Within PBEsol+SOC, Ni1 Pd3 (I4/mmm) is found to have a total magnetic moment per atom of 0.42 Bohr magnetons per atom. Within r2SCAN+D3(BJ), the (10$\bar{1}$1) rhombohedral vanadium trioxide surface (7.9 Å film) is found to have a total magnetic moment per atom of 0.80 Bohr magnetons per atom. Within r2SCAN, Co1 Mn1 Ni8 Pd2 (P$\bar{1}$) is found to have a total magnetic moment per atom of 0.99 Bohr magnetons per atom. Fe1 In1 Zr2 (P4/mmm) was studied in PBEsol, where its total magnetic moment per atom equals 0.16 Bohr magnetons per atom.